DFT results

- cubic AlPd2Mg in Fm-3m, no. 225: HSE03 average DOS within approximately ±0.2 eV of the Fermi level 0.320 states/eV per atom, mean carrier speed at the Fermi energy 10.78 10⁵ m/s
- GaSiTe3 in C2/m: rVV10 cell volume per atom 30.5 Å^3/atom
- cubic Rb2CsP in Fm-3m, no. 225, on the lattice of CsRb2As: HSE12s theoretical minimum direct energy gap 1.386 eV
- tetragonal BeNaP in P4/nmm, no. 129: PBEsol theoretical minimum direct energy gap 1.516 eV
- Ga2AlP2As in P-3m1, at 4.5 GPa: HSE06 average DOS within approximately ±0.2 eV of the Fermi level 0.270 states/eV per atom
- orthorhombic PtPd2Cs2Se4 in Fmmm, no. 69: r2SCAN average distance from Pd to its 4 nearest neighbors 2.480 angstrom
- NiAl2 in Pnnm, on the lattice of NiSi2: WC average DOS within approximately ±0.4 eV of the Fermi level 0.488 states/eV per atom
- orthorhombic AuPtPdHf in F222, no. 22: r2SCAN calculated density 16.96 g/cm3, nearest-neighbor distance averaged over all atoms 2.857 angstrom, average distance from Pd to its 12 nearest neighbors 2.862 angstrom, average distance from Pt to its 12 nearest neighbors 2.862 angstrom
- monoclinic ZrHfO4 in Pc, no. 7, +1% biaxial strain in the (001) plane: PBEsol static εr 25.3; vs experiment: Hf0.5Zr0.5O2 (alloy, Pca21): static permittivity 33.66 (at 100 kHz, 12 nm ALD ferroelectric film between TiN electrodes, annealed at 500 °C, from butterfly-shaped voltage sweep, capacitance-voltage)
- TaNbGe in Fmmm, +2% uniaxial strain along [001]: LDA cell volume per atom 16.3 Å^3/atom
- Ca2Al2O5 in Fmmm: SCAN+rVV10 average electron effective mass 0.47 mₑ
- BaIrZn3 in I4mm: r2SCAN cell volume per atom 21.8 Å^3/atom
- davemaoite (CaSiO3) in Pm-3m, no. 221, +4.5% biaxial strain in the (110) plane: PBEsol total energy per atom referenced to zero strain 55.62 meV atom⁻¹, mean biaxial stress (tension positive) 20.05 GPa
- rhombohedral Ga2In3As4Sb in R3m, no. 160, at 4.5 GPa: r2SCAN cell volume per atom 25.7 Å^3/atom
- SrBi2O6 in P-31m, +4.5% biaxial strain in the (10-10) plane: HSE06 lowest Γ-point phonon frequency excluding acoustic modes (imaginary reported as negative) 69.95 cm⁻¹
- MgLiCuSnS4 in I-4, +3% biaxial strain in the (001) plane, other dimensions held: PBEsol (remark: without LO-TO splitting) top zone-centre optical mode 332 cm⁻¹
- tetragonal GaPt2Zr2Sb in I-42d, no. 122: PBEsol incompressibility 148 GPa
- CaGaH5 in P21, +3% biaxial strain in the (001) plane, other dimensions held: r2SCAN+D3(BJ) total energy per atom referenced to zero strain 5.391 meV atom⁻¹, mean biaxial stress (tension positive) 2.604 GPa
- monoclinic VCa2AsO7 in Cm, no. 8, +1% uniaxial strain along [100]: DD-r2SCANH theoretical minimum direct energy gap 7.131 eV
- tetragonal Nb3TaSe2 in P4mm, no. 99, -1.5% biaxial strain in the (001) plane: rVV10 average DOS within approximately ±0.2 eV of the Fermi level 0.754 states/eV per atom, total energy per atom referenced to zero strain 8.578 meV atom⁻¹, mean biaxial stress (tension positive) -4.406 GPa
- tetragonal Ga2PdLaSi in I4mm, no. 107: HSE06 elastic modulus C33 147.1 GPa, elastic modulus C44 59.93 GPa, VRH Poisson's ratio 0.282, speed of sound (longitudinal, polycrystalline) 4.762 km s⁻¹, transverse elastic wave velocity in the polycrystal 2.624 km s⁻¹, Debye temperature (elastic) 324.0 K
- orthorhombic NbReB2 in Amm2, no. 38: HSE06 theoretical band gap 0.00 eV
- trigonal PbCd3STe3 in P3m1, no. 156: r2SCAN cell volume per atom 35.1 Å^3/atom
- tetragonal Al4Co6VMn in I4/mmm, no. 139: PET-OMat-S (machine-learned potential) cell volume per atom 11.7 Å^3/atom
- trigonal PbSrS2O8 in P-3m1, no. 164: r2SCAN heat of formation -1.94 eV/atom
- orthorhombic Ga2In2AsSb3 in Pmm2, no. 25: SevenNet-0 (machine-learned potential) Debye temperature (elastic) 175.9 K
- tetragonal CdLi2SiSe4 in I-4, no. 82: r2SCAN50 cell volume per atom 23.8 Å^3/atom
- trigonal GaInTe2 in P3m1, no. 156, +2.4% biaxial strain in the (0001) plane: PET-OMat-S+D3(BJ) (machine-learned potential) (remark: without LO-TO splitting) top zone-centre optical mode 232 cm⁻¹
- tetragonal NbBa2O4 in I4/mmm, no. 139: MACE-MPA-0 (machine-learned potential) lowest Γ-point phonon frequency excluding acoustic modes (imaginary reported as negative) 69.42 cm⁻¹
- monoclinic Rb4H2ClBr in P2/m, no. 10, at 6 GPa: LAK theoretical band gap 4.17 eV
- LuFe2Si2 in I4/mmm: SevenNet-l3i5 (machine-learned potential) (remark: without LO-TO splitting) top zone-centre optical mode 407 cm⁻¹
- rhombohedral Bi4Rh4Se3S in R3, no. 146: r2SCAN average electron effective mass 0.37 mₑ